Simulation summary

Compound & Case & Functional & Remark & Result \\
\hline
Re_5 on clean β-Si$_{3}$N$_{4}$(0001) & lowest form found, unreacted with the surface & r2SCAN+rVV10 & this method missed its lab check; the surface is metastable, as it has a lower form; the flat form isn't level & E$_{b}$/n relative to isolated adatoms (positive = attractive) 0.40 eV; reaction energy for cluster(N) → cluster(N−1) + isolated adatom, all adsorbed -0.35 eV; formation energy per atom relative to the bulk metal 1.81 eV; E$_{b}$/n relative to isolated gas-phase atoms (positive = bound) 6.15 eV \\
clean TaC(100) surface with an adsorbed Pd_3 cluster & lowest form found, unreacted with the surface & r2SCAN+rVV10 & this method missed its lab check & E$_{b}$/n relative to isolated adatoms (positive = attractive) 0.39 eV; reaction energy for cluster(N) → cluster(N−1) + isolated adatom, all adsorbed 0.57 eV; E$_{b}$/n relative to isolated gas-phase atoms (positive = bound) 4.01 eV \\
cluster of 5 Re atoms on a MoS$_{2}$ monolayer & lowest form found, unreacted with the surface & r2SCAN+rVV10 & this method missed its lab check; the intact adatom is only metastable & E$_{b}$/n relative to isolated adatoms (positive = attractive) 2.87 eV \\
Sb_n cluster (n = 4) on silylated α-cristobalite SiO$_{2}$(101) (OSiMe3 coverage 2.4 nm⁻², OH coverage 2.4 nm⁻²) & lowest form found, unreacted with the surface & r2SCAN+rVV10 & this method missed its lab check; an atom lies within the surface; may include a change of the surface itself; includes the cost of raising sunken adatoms to the surface & E$_{b}$/n relative to isolated adatoms (positive = attractive) 2.13 eV \\
cluster of 2 Zn atoms on pristine, unpassivated wurtzite ZnO(10-10) & lowest form found, unreacted with the surface & DFT-PBEsol & the same calculation in r2SCAN+rVV10 missed its lab check & E$_{b}$/n relative to isolated adatoms (positive = attractive) -0.05 eV; reaction energy for cluster(N) → cluster(N−1) + isolated adatom, all adsorbed -0.10 eV; formation energy per atom relative to the bulk metal 0.73 eV; E$_{b}$/n relative to isolated gas-phase atoms (positive = bound) 0.86 eV \\
a 5-atom In cluster on monolayer MoTe2 & lowest form found, unreacted with the surface & rev-vdW-DF2 & the same calculation in r2SCAN+rVV10 missed its lab check & E$_{b}$/n relative to isolated adatoms (positive = attractive) 0.52 eV; reaction energy for cluster(N) → cluster(N−1) + isolated adatom, all adsorbed 0.54 eV; E$_{b}$/n relative to isolated gas-phase atoms (positive = bound) 1.70 eV; energy to split into supported clusters of 3 and 2 atoms 1.33 eV \\
Fe_2 cluster on Si(111):H with each top-layer Si atom bonded to one H & lowest form found, including any reaction with the surface & r2SCAN+rVV10 & this method missed its lab check; an atom lies within the surface; the lowest form lies wholly beneath the top layer; it reacts with the surface, and a lower structure may well be missing & E$_{b}$/n relative to isolated adatoms (positive = attractive) 0.08 eV; formation energy per atom relative to the bulk metal 1.60 eV; E$_{b}$/n relative to isolated gas-phase atoms (positive = bound) 3.29 eV \\
a 2-atom Cu cluster on bare IrO2(110) & lowest form found, unreacted with the surface & DFT-PBEsol & the same calculation in r2SCAN+rVV10 missed its lab check; may include a change of the surface itself; the thin slab distorts & E$_{b}$/n relative to isolated adatoms (positive = attractive) 0.42 eV; reaction energy for cluster(N) → cluster(N−1) + isolated adatom, all adsorbed 0.85 eV \\
clean TiC(100) surface with an adsorbed Pd_4 cluster & lowest form found, unreacted with the surface & r2SCAN+rVV10 & this method missed its lab check & E$_{b}$/n relative to isolated adatoms (positive = attractive) 0.39 eV; reaction energy for cluster(N) → cluster(N−1) + isolated adatom, all adsorbed 0.66 eV; E$_{b}$/n relative to isolated gas-phase atoms (positive = bound) 3.92 eV; energy to split into supported clusters of 2 and 2 atoms 0.72 eV \\
a 3-atom Sn cluster on monolayer 1T-SnS2 & lowest form found, unreacted with the surface & rev-vdW-DF2 & the same calculation in r2SCAN+rVV10 missed its lab check & E$_{b}$/n relative to isolated adatoms (positive = attractive) -0.02 eV; reaction energy for cluster(N) → cluster(N−1) + isolated adatom, all adsorbed 0.14 eV \\
clean RuO$_{2}$(110) surface with an adsorbed Re_2 cluster & lowest form found, including any reaction with the surface & r2SCAN+rVV10 & this method missed its lab check; it reacts with the surface, and a lower structure may well be missing; the slab's magnetism may be an artefact & E$_{b}$/n relative to isolated adatoms (positive = attractive) 0.13 eV; formation energy per atom relative to the bulk metal 0.99 eV; E$_{b}$/n relative to isolated gas-phase atoms (positive = bound) 6.97 eV \\
a 2-atom Ru cluster on 4H-SiC(0001), with one H on each top Si atom & lowest form found, including any reaction with the surface & HSE06+D3(BJ)//r2SCAN+rVV10 & the same calculation in r2SCAN+rVV10 missed its lab check; it reacts with the surface, and a lower structure may well be missing & E$_{b}$/n relative to isolated adatoms (positive = attractive) 0.55 eV \\